Simulation summary

Within r2SCAN, As1 Pt1 V6 [Pm$\bar{3}$] is found to have a number of electrons in occupied 3d states per V atom of 4.0, a centroid of the occupied V 3d PDOS (E$_{F}$ = 0) of -1.76 eV, a number of electrons in occupied 5d states per Pt atom of 8.7, a centroid of the occupied Pt 5d PDOS (E$_{F}$ = 0) of -4.79 eV, a number of electrons in occupied 4s states per As atom of 1.5 and a centroid of the occupied As 4s PDOS (E$_{F}$ = 0) of -12.68 eV.
Within r2SCAN, La1 Ni1 Pt1 [P$\bar{6}$m2] is found to have an average Bader charge of La of 1.62 e, an average Bader charge of Ni of -0.31 e and an average Bader charge of Pt of -1.31 e.